## Pd2AuSn4 (R-3m, rhombohedral)
r2SCAN results
Bader partial charge averaged over Pd sites: -0.72 e
Bader partial charge averaged over Au sites: -0.74 e
Bader partial charge averaged over Sn sites: 0.54 e

## ScBr3 (C2/m, monoclinic)
r2SCAN+rVV10 results
Bader partial charge averaged over Sc sites: 1.92 e
Bader partial charge averaged over Br sites: -0.64 e

## La5Ir6In11 (Cmmm, orthorhombic)
r2SCAN results
Bader partial charge averaged over La sites: 1.49 e
Bader partial charge averaged over Ir sites: -1.38 e
Bader partial charge averaged over In sites: 0.07 e

## Gd4Si2O7S3 (I4_1/amd, tetragonal)
r2SCAN results
Bader partial charge averaged over Gd sites: 2.12 e
Bader partial charge averaged over Si sites: 3.31 e
Bader partial charge averaged over O sites: -1.60 e
Bader partial charge averaged over S sites: -1.31 e

## Eu2CmTaO6 (P2_1/c, monoclinic)
r2SCAN results
Bader partial charge averaged over Eu sites: 1.62 e
average Bader charge of Cm: 2.04 e
Bader partial charge averaged over Ta sites: 2.96 e
Bader partial charge averaged over O sites: -1.37 e

## Na5LiFe2(CO3)2(PO4)2 (Pm, monoclinic)
r2SCAN+U results
Bader partial charge averaged over Na sites: 0.89 e
Bader partial charge averaged over Li sites: 0.91 e
Bader partial charge averaged over Fe sites: 1.50 e
Bader partial charge averaged over C sites: 2.35 e
Bader partial charge averaged over P sites: 3.86 e
Bader partial charge averaged over O sites: -1.49 e

## BaY4In5 (P4/mmm, tetragonal)
r2SCAN results
Bader partial charge averaged over Ba sites: 1.07 e
Bader partial charge averaged over Y sites: 1.42 e
Bader partial charge averaged over In sites: -1.35 e

## Bi25O38 (P1)
r2SCAN results
Bader partial charge averaged over Bi sites: 1.87 e
Bader partial charge averaged over O sites: -1.23 e